Relaxed structures from a DFT study of Mg on Al's site next to a vacancy of O in Al2O3 (C2/m); on the O site with 3 Al at a mean 1.83 Å and the Al site with 6 O at a mean 1.93 Å

They can include metastable forms, forms that only their symmetry keeps from distorting, and reference structures, such as a clean host or a free molecule. Many lattices were held, and may come from another functional. Learned potentials proposed many of the starting structures, and made any amorphous part.

A supercell with the defect (75 Al, 1 Mg and 113 O atoms, net moment 1 μB), relaxed in HSE06:
189
Lattice="1.3533 11.64 -5.4554 -10.4556 5.82 -5.4297 3.1978 7.275 10.8979" pbc="T T T"
Al -8.431 17.458 -9.273
O -8.045 11.635 -7.565
O -8.033 14.548 -7.567
O -8.021 17.459 -7.565
Al -5.209 13.095 -7.057
Al -5.21 16.008 -7.052
O -4.291 11.631 -6.771
O -4.278 14.55 -6.777
Al -8.356 10.182 -6.423
Al -8.336 13.094 -6.43
Al -2.431 14.539 -6.447
Al -8.333 16.008 -6.432
O -6.514 10.185 -5.804
O -0.605 11.609 -5.823
O -6.505 13.1 -5.81
O -6.505 16.003 -5.803
O -6.509 18.917 -5.795
O -8.489 8.721 -5.072
O -2.597 10.171 -5.087
O -8.486 11.659 -5.073
O -2.61 13.066 -5.095
O -8.499 14.55 -5.065
O -2.653 16.033 -5.113
Al -0.753 10.178 -4.472
Al -0.764 13.078 -4.457
Al -6.662 5.82 -4.439
Al -6.665 8.732 -4.446
Al -6.658 11.644 -4.447
Al -6.661 14.55 -4.443
Al -6.664 17.464 -4.438
Al -6.667 20.372 -4.439
O -4.824 8.731 -4.118
O 1.094 10.179 -4.136
O -4.824 11.644 -4.121
O 1.096 13.094 -4.128
O -4.826 14.545 -4.114
O -4.829 17.47 -4.11
Al -3.889 7.276 -3.824
Al -3.888 10.189 -3.844
Al -3.877 13.096 -3.832
Al -3.896 16.005 -3.846
O -6.97 4.365 -3.305
O -6.975 7.279 -3.308
O -1.064 8.725 -3.335
O -6.979 10.189 -3.309
O -1.063 11.607 -3.325
O -6.977 13.097 -3.306
O -1.128 14.424 -3.273
O -6.975 16.006 -3.306
O -6.979 18.92 -3.301
O -6.972 21.826 -3.304
O -3.459 4.374 -2.121
O -3.506 7.287 -2.111
O -3.498 10.199 -2.134
O -3.503 13.095 -2.119
O -3.47 16.02 -2.135
O -3.46 18.908 -2.123
Al -0.672 5.829 -1.6
Al -6.582 7.28 -1.601
Al -0.634 8.746 -1.648
Al -6.583 10.193 -1.601
Al -0.659 11.646 -1.623
Al -6.569 13.102 -1.6
Al -0.673 14.528 -1.615
Al -6.573 16.009 -1.6
Al -0.676 17.458 -1.559
Al -6.573 18.917 -1.597
Al -6.565 21.822 -1.599
O 0.245 4.361 -1.305
O -5.642 5.833 -1.313
O 0.273 7.285 -1.317
O -5.648 8.737 -1.304
O 0.284 10.196 -1.328
O -5.644 11.643 -1.307
O 0.283 13.087 -1.299
O -5.633 14.558 -1.313
O 0.263 16.003 -1.346
O -5.635 17.464 -1.313
O -5.626 20.366 -1.315
Al -3.8 5.812 -0.964
Al -3.815 8.757 -1.015
Al -3.802 11.652 -0.993
Al 2.117 13.091 -0.993
Al -3.789 14.555 -0.995
Al -3.799 17.459 -0.984
Al -3.785 20.371 -0.985
O -1.973 2.789 -0.427
O -1.948 8.784 -0.413
O -1.957 11.65 -0.37
O -1.96 14.553 -0.354
O -1.958 5.935 -0.343
O -7.863 10.19 -0.342
O -7.857 13.104 -0.344
O -1.968 17.457 -0.339
O -3.92 7.28 0.418
O -3.945 10.189 0.368
O 1.965 11.64 0.367
O -3.946 13.096 0.377
O 1.957 14.558 0.369
O -3.95 16.006 0.372
O -3.948 18.916 0.375
O -3.938 21.82 0.372
Al -2.057 7.416 0.838
Mg -2.074 4.282 0.947
Al -2.108 10.232 0.986
Al -8.015 11.641 1.017
Al -2.113 13.109 0.998
Al -2.119 16.002 1.011
Al -2.118 18.915 1.008
O -0.284 7.268 1.343
O -6.174 8.733 1.34
O -0.267 10.191 1.315
O -6.172 11.641 1.339
O -0.272 13.098 1.33
O -6.171 14.549 1.334
O -0.273 16.006 1.317
O -6.175 17.459 1.334
O -0.275 18.907 1.304
O -6.171 20.37 1.334
O -0.182 4.378 1.387
Al 0.689 2.906 1.629
Al 0.706 5.826 1.63
Al -5.244 7.28 1.632
Al 0.668 8.737 1.614
Al -5.236 10.188 1.622
Al 0.67 11.646 1.611
Al -5.236 13.096 1.627
Al 0.664 14.553 1.614
Al -5.241 16.004 1.625
Al 0.665 17.459 1.614
Al -5.241 18.913 1.625
Al -5.229 21.822 1.621
O -2.397 8.739 2.097
O -2.421 11.651 2.136
O -2.426 14.552 2.142
O -2.432 17.458 2.141
O -2.418 20.371 2.132
O 1.091 2.899 3.339
O 1.096 5.838 3.34
O 1.066 8.731 3.318
O -4.823 10.181 3.327
O 1.065 11.64 3.32
O -4.823 13.091 3.331
O 1.062 14.548 3.322
O -4.842 16.008 3.332
O 1.062 17.453 3.317
O 1.039 20.351 3.3
Al -2.027 8.726 3.818
Al -2.019 11.638 3.844
Al -2.019 14.546 3.847
Al -2.027 17.454 3.846
O -1.086 7.269 4.11
O -1.088 10.177 4.119
O -6.979 11.634 4.141
O -1.084 13.091 4.134
O -6.972 14.535 4.135
O -1.088 16.001 4.132
Al 0.767 4.365 4.452
Al 0.77 7.28 4.463
Al 0.757 10.186 4.456
Al -5.139 11.64 4.467
Al 0.756 13.094 4.458
Al -5.141 14.547 4.469
Al 0.755 16.003 4.456
Al 0.753 18.911 4.45
O -3.306 8.725 5.083
O 2.591 10.185 5.076
O -3.308 11.636 5.093
O 2.592 13.094 5.082
O -3.308 14.546 5.093
O 2.595 15.994 5.073
O 0.601 5.822 5.819
O 0.601 8.726 5.812
O 0.605 11.638 5.818
O -5.293 13.088 5.831
O 0.602 14.545 5.823
Al 2.442 8.727 6.442
Al 2.438 11.638 6.447
Al 2.44 14.544 6.437
Al -3.459 10.189 6.454
O -1.619 10.19 6.772
O -1.621 13.094 6.783
Al -0.698 8.725 7.055
Al -0.681 11.642 7.074
O 2.13 7.273 7.58
O 2.137 10.18 7.57
O 2.134 13.096 7.586
Al 2.534 7.268 9.289
Al 2.532 10.162 9.279
